Calculated properties

* Zr2VFe3 (space group R-3m), UUD spin structure: PBEsol+SOC net spin moment 0.0 μ_B/atom
* Fe2IrRh3Pt3 (space group Cm), +0.5% biaxial strain parallel to (010): PBEsol (remark: not the ground state) net spin moment 0.7 μ_B/atom
* Zr3Co3Zn2Hg (space group Amm2): PBEsol net spin moment 0.0 μ_B/atom
* RuNi3Cu2 (space group P3m1): r²SCAN net spin moment 0.4 μ_B/atom
* TiInF6 (space group R-3m): r²SCAN net spin moment 0.1 μ_B/atom
* VSb3Se8 (space group R-3m): HSE06+D3(BJ) net spin moment 0.2 μ_B/atom
* Mg5MnPt6 (space group Immm): r2SCAN+rVV10 (remark: not the ground state) net spin moment 0.4 μ_B/atom
* CeCuCd (space group P-62m): PBEsol+SOC (remark: doubtful) net spin moment 0.0 μ_B/atom